CoSi2 (space group Fm-3m, No. 225), interstitial He, lowest-energy site, He coordinated by 8 Si and 6 Co by r2SCAN → lowest of the three local vibrational mode energies of He (host atoms fixed) 87 meV, He vibrational energy ħω (middle of three modes, frozen host lattice) 87 meV, highest vibrational mode energy ħω of He (host atoms fixed) 87 meV
Ni2Si (space group Pnma, No. 62), one He atom captured by the Ni monovacancy, most stable Ni vacancy site, He with 5 Si and 8 Ni neighbors by r2SCAN → lowest of the three local vibrational mode energies of He (host atoms fixed) 65 meV, He vibrational energy ħω (middle of three modes, frozen host lattice) 71 meV, highest vibrational mode energy ħω of He (host atoms fixed) 78 meV
TiC (space group Fm-3m), He migration by the interstitial mechanism, at rest He takes a site of C and pushes that atom out, at the highest saddle for diffusion in three dimensions, He next to 2 Ti and 2 C by r2SCAN → lower vibrational energy ħω of He perpendicular to the migration path (host atoms fixed) 109 meV, vibrational quantum of He for the higher of two modes orthogonal to the reaction coordinate (rigid host) 123 meV
TiSi2 (space group Cmcm), He migration by the interstitial mechanism, at the highest saddle for diffusion in three dimensions, He next to 4 Si and 1 Ti by r2SCAN → lower vibrational energy ħω of He perpendicular to the migration path (host atoms fixed) 81 meV, vibrational quantum of He for the higher of two modes orthogonal to the reaction coordinate (rigid host) 84 meV
Al3Ru2 (space group I4/mmm, No. 139), one He atom captured by the Ru monovacancy, He coordinated by 9 Al and 5 Ru by r2SCAN → lowest of the three local vibrational mode energies of He (host atoms fixed) 48 meV, He vibrational energy ħω (middle of three modes, frozen host lattice) 61 meV, highest vibrational mode energy ħω of He (host atoms fixed) 61 meV
AlRh (space group Pm-3m, No. 221), interstitial He (He_i) diffusion, at the highest-energy saddle point for 3D diffusion, He coordinated by 2 Al and 2 Rh by r2SCAN → lower vibrational energy ħω of He perpendicular to the migration path (host atoms fixed) 59 meV, vibrational quantum of He for the higher of two modes orthogonal to the reaction coordinate (rigid host) 65 meV
RuO2 (space group P42/mnm), interstitial He, most stable site, He next to 6 O and 2 Ru by r2SCAN (remark: run without spin, though r2SCAN would give the crystal moments) → lowest of the three local vibrational mode energies of He (host atoms fixed) 33 meV, He vibrational energy ħω (middle of three modes, frozen host lattice) 65 meV, highest vibrational mode energy ħω of He (host atoms fixed) 130 meV